Computed values

CsPSSe2 in Immm, (110) slab, 11.4-Å-thick slab
functional: HISS
valence band maximum below the vacuum level: 5.87 eV